Calculated properties

Crystal  Case  Theory  Remark  Quadrupole coupling C_Q of ⁶⁷Zn [MHz]  Field-gradient asymmetry η
amorphous InGaZnO4  Zn atom (bonded to 4 O; 3.97 Å from the defect) at interstitial H (charge -1; as a hydroxyl; nearest metals Zn at 2.5 Å, Ga at 2.6 Å, Ga at 2.6 Å, Zn at 2.7 Å and In at 3.0 Å)  r2SCAN meta-GGA  such values missed their lab check; a learned potential made the glass; it may ionize in a larger cell; metals trap two of the electrons, and in HSE06 such forms are almost never as stable as charge +1; includes a lasting rearrangement of the glass  19.3  0.41